rVV10 gives a vanadium-for-Ti substitution in rhombohedral Ti$_2$PS$_2$ (space group R-3m) (1 out of 14) a density of states N(E) averaged over approximately E$_F$ ± 0.4 eV of 0.508 states/eV per atom, a spin polarization P close to the Fermi level of 2.01 %, a total spin magnetic moment of the cell of 0.837 Bohr magnetons and a maximum local spin moment of 0.955 Bohr magnetons.

GGA-PBEsol gives the (110) face of tetragonal CuAu$_2$Sc$_3$ (space group P4/mmm) (4.7 Å thick layer) a work function φ of 3.7 eV.

optPBE-vdW predicts that the (110) face of tetragonal NiRu$_2$Hf$_3$ (space group P4/mmm) (9.0 Å thick layer) (remark: doubtful: it includes the strain energy of another functional's geometry) has a surface energy of 2.0 J m-2.

r²SCAN gives a Sn-for-Ga substitution ($\mathrm{Sn_{Ga}}$) in cubic GaFeMnMo (space group F-43m) (1 out of 8) an energy of substitution of 1.3 eV.

r²SCAN gives a Zr-for-W substitution ($\mathrm{Zr_{W}}$) (site 1 of 2) in trigonal MoW$_2$TaP$_4$ (space group P3m1) (1 out of 8) a length of lattice vector a of 3.269 Å, a c-axis length of 12.95 Å, a mean dopant–neighbour distance over the 6 closest atoms of 2.541 Å and a lattice volume change on a per-atom basis of 1.473 %.

LDA gives trigonal CoIrSrO$_6$ (space group P312) a density of states N(E) averaged over approximately E$_F$ ± 0.2 eV of 0.796 states/eV per atom.

r2SCAN+D3(BJ) predicts that hexagonal YHBrI (space group P6$_3$mc) has a length of lattice vector a of 3.906 Å and a c-axis length of 14.76 Å.

HISS gives the (110) face of cubic Mn$_2$NbHf (space group Fm-3m) (8.7 Å thick layer) a net magnetization of 1.0 μB per atom.

HISS gives the (100) face of tetragonal Ga$_2$PdPtCa (space group P4/nmm) (6.1 Å thick layer) a theoretical bandgap energy of 0.0 eV.

MACE-MPA-0 (machine-learned potential) predicts that the (100) face of orthorhombic Sn$_2$Cu$_2$La$_3$ (space group Immm) (4.4 Å thick layer) has a surface energy of 0.8 J m-2.

WC predicts that an Ag-for-Mo substitution ($\mathrm{Ag_{Mo}}$) (site 1 of 2) in δ-MoN (space group P6$_3$mc) (1 out of 16) has a density of states N(E) averaged over approximately E$_F$ ± 0.4 eV of 0.418 states/eV per atom.

HSE predicts that neutral W on the Mo site ($\mathrm{W_{Mo}}$) in rhombohedral Mo$_3$W$_2$Ta$_3$ (space group R-3m) (supercell size: 32 atoms, reference: pure elements) (remark: doubtful: it includes the strain energy of another functional's geometry) has an energy of formation of 0.2 eV.